Calculated properties

compound, case, method, remark, result
"surface reaction Al(CH3)Br2_ads → Al(CH3)Br_ads + Br_ads on Al3Sc(111), Al/Sc termination", -, r2SCAN+rVV10//rev-vdW-DF2, this method puts whole depositions too far uphill, "reaction energy relative to isolated adsorbed species, without coadsorbate interactions -0.22 eV"
amorphous Al2O3 with 7.2 OH/nm², "reaction O-H* + MoO2Br2 → O-MoO2Br* + HBr at a full inhibitor layer of aniline (bound by aniline + OH* → C6H6N* + H2O; 4.5 per nm²), 1.11 nm² of surface per supercell", optB88-vdW//r2SCAN+rVV10, not checked against measurements; one patch of a glass that a learned potential made; the slab has a lower form, energy of the separated products relative to the separated reactants 0.63 eV
reaction CH2CO* + O* → CHCO* + OH* on the Rh(111) surface, -, optB88-vdW//rev-vdW-DF2, not checked against measurements, "reaction energy relative to isolated adsorbed species, without coadsorbate interactions 0.14 eV"
decomposition of adsorbed IrH(PF3)4 to adsorbed IrH(PF3)3 and adsorbed PF3 on the Ir(111) surface, -, r2SCAN+rVV10//rev-vdW-DF2, this method puts whole depositions too far uphill, "reaction energy relative to isolated adsorbed species, without coadsorbate interactions -3.90 eV"
the reaction cyclo[C(CH2CH3)(SiCl3)CHCHCHCH]* → (EtCp)* + SiCl3* on Ni-terminated δ-Ni2Si(100) (axes b < a < c), -, r2SCAN+rVV10//rev-vdW-DF2, not checked against measurements, "reaction energy relative to isolated adsorbed species, without coadsorbate interactions -1.31 eV"
bare (0001) face of cobalt, "reaction AcOH → OAc* + H* (by O-H scission; AcOH = acetic acid), 0.84 nm² of surface per supercell", optB88-vdW//r2SCAN+rVV10, not checked against measurements, "reaction energy from the separated reactants to the adsorbed products, with the surface annealed -1.46 eV"
TaCl(ads) + H(ads) → Ta(ads) + HCl(ads) on Al-terminated Al3Ta(110), -, RPBE//rev-vdW-DF2, this method puts whole depositions too far uphill, "reaction energy relative to isolated adsorbed species, without coadsorbate interactions 2.05 eV"
CNH* → NH* + C* on Ru(10-11), -, r2SCAN+rVV10//rev-vdW-DF2, not checked against measurements, "reaction energy relative to isolated adsorbed species, without coadsorbate interactions -1.33 eV"
bare (110) face of tungsten, "reaction [C2H5S]* + HfCl4 → Cl* + [C2H5S]HfCl3* at a full inhibitor layer of diethyl sulfide (bound by Et2S → C2H5S* + C2H5*; 2.7 per nm²), 1.48 nm² of surface per supercell", rev-vdW-DF2//r2SCAN+rVV10, not checked against measurements, "reaction energy with the products still adsorbed, referenced to the separated reactants -0.42 eV"
breakdown of CNH already adsorbed on Al/Rh-terminated RhAl(110) into NH* and adsorbed C, -, r2SCAN+rVV10//rev-vdW-DF2, not checked against measurements, "reaction energy relative to isolated adsorbed species, without coadsorbate interactions 0.67 eV"
the reaction Ta(NH)I4* → TaNI4* + H* on N-terminated ε-TaN(10-11), -, optB88-vdW//rev-vdW-DF2, this method puts whole depositions too far uphill, "reaction energy relative to isolated adsorbed species, without coadsorbate interactions -0.92 eV"
"hydroxylated wurtzite ZnO(0001), with 5.6 bridging OH per nm²", "reaction O-ZnEt* + OH → O-Zn(OH)* + Et (ligand's substitution by a radical; following O-H* + ZnEt2 → O-ZnEt* + C2H6; the grafted Zn is bonded to one O and one OH of the surface), 1.08 nm² cell", HSE06-D3(BJ)//r2SCAN+rVV10, not checked against measurements; the polar slab has an unscreened field, "overall reaction energy, from separated reactants to separated products -1.55 eV"
the reaction Al(CH3)3* + CuCl* → Al(CH3)3Cl* + Cu* on Cu(111), -, RPBE//rev-vdW-DF2, this method puts whole depositions too far uphill, "reaction energy relative to isolated adsorbed species, without coadsorbate interactions 0.04 eV"
elementary step W(CO)3* + * → W(CO)2* + CO* on tetragonal WSi2(112) with Si termination, -, r2SCAN+rVV10//rev-vdW-DF2, this method puts whole depositions too far uphill, "reaction energy relative to isolated adsorbed species, without coadsorbate interactions 0.54 eV"
decomposition of surface-bound CH3C(O)CHC(CH2)O to surface-bound CH2C(O)CHC(CH2)O and hydrogen adatom on Pt(111), -, r2SCAN+rVV10//rev-vdW-DF2, not checked against measurements, "reaction energy relative to isolated adsorbed species, without coadsorbate interactions -0.27 eV"
"amorphous Si2N2O with 1.7 NH2, 3.4 OH and 3.4 NH per nm²", "reaction O-H* + GeCl4 → O-GeCl3* + HCl, 1.18 nm² cell", optB88-vdW//r2SCAN+rVV10, not checked against measurements; its edge-sharing tetrahedra may be unusually reactive; one patch of a glass that a learned potential made; the adsorbed by-product has given its proton to another atom; the slab has a lower form, "reaction energy with the products still adsorbed, referenced to the separated reactants -0.62 eV; reaction energy for desorption of the gaseous product 0.44 eV"
bare TiN(100) slab, "reaction MoO2Cl2 → MoO2Cl2* (between the inhibitors) at a full inhibitor layer of 1-hexyne (bound by BuCCH → C6H9* + ½ H2; 5.6 per nm²), less one molecule per cell,, 1.78 nm² of surface per supercell", r2SCAN+rVV10, not checked against measurements, "reaction energy with the products still adsorbed, referenced to the separated reactants -4.70 eV"
organosilicate glass (SiCOH) with two methyl groups to three Si (modelled as Si27C18O45H54), "reaction Si-O + H2S → Si-SH + H-O of one molecule with one Si-O bond, at one 1.63 Å bond picked for a low transition state, with the attacked Si bonded to 4 O, and the leaving O to 2 Si at an angle of 126° to the bond", r2SCAN+rVV10, this method missed its lab check on reaction energies; the glass is a bond-switching model, "energy of reaction from the separated gas molecule and glass, negative when energetically favored 0.16 eV"
amorphous SiO2 with 4.1 OH/nm², "reaction OH* + BuSH → SBu* + H2O (BuSH = butanethiol), 1.45 nm² of surface per supercell", HSE06-D3(BJ)//r2SCAN+rVV10, not checked against measurements; one patch of a glass that a learned potential made; the slab has a lower form, "reaction energy with the products still adsorbed, referenced to the separated reactants 0.15 eV; energy of the separated products relative to the separated reactants 0.21 eV; reaction energy for desorption of the gaseous product 0.06 eV"
the reaction Al(N(CH3)2)* → Al* + N(CH3)2* on Al/Ir-terminated IrAl(110), -, rev-vdW-DF2, this method puts whole depositions too far uphill, "reaction energy relative to isolated adsorbed species, without coadsorbate interactions 0.85 eV"
Si0.5Ge0.5(100)-(2×1):H (1 H per dimer atom), "reaction Si-H* + BuSH → Si-SBu* + H2 (BuSH = butanethiol), 1.22 nm² of surface per supercell", HSE06-D3(BJ)//r2SCAN+rVV10, not checked against measurements; one random arrangement of the alloy, "reaction energy with the products still adsorbed, referenced to the separated reactants -0.94 eV; energy of the separated products relative to the separated reactants -0.87 eV; reaction energy for desorption of the gaseous product 0.07 eV"
amorphous Ta2O5 with 4.7 OH per nm², "reaction O-H* + Hf(NMe2)4 → O-Hf(NMe2)3* + HNMe2 (Hf(NMe2)4 = tetrakis(dimethylamido)hafnium) at a full inhibitor layer of acetylacetone (enol) (bound by Hacac + OH* → C5H7O2* + H2O; 3.1 per nm²), 1.27 nm² cell", rev-vdW-DF2//r2SCAN+rVV10, not checked against measurements; one patch of a glass that a learned potential made; the slab has a lower form, "reaction energy with the products still adsorbed, referenced to the separated reactants -1.00 eV"
a-GeSe2, "reaction Se-Se + HF → Se-F + H-Se of one molecule with one Se-Se bond, at one 2.36 Å bond picked as typical, with the attacked Se bonded to 1 Se and 1 Ge, and the leaving Se to 1 Ge and 1 Se at an angle of 98° to the bond", PBE0-D3(BJ) on r2SCAN+rVV10 geometries, the same calculation in r2SCAN+rVV10 missed its lab check on reaction energies; a learned potential made the glass; the attacked bond doesn't fully break, "energy of reaction from the separated gas molecule and glass, negative when energetically favored 1.31 eV"
Si3H8(a) + F(a) → SiH3SiH2SiH2(a) + HF(a) step at the silicon-terminated (011) plane of PtSi (indexed with b < a < c), -, RPBE//rev-vdW-DF2, not checked against measurements, "reaction energy relative to isolated adsorbed species, without coadsorbate interactions 0.81 eV"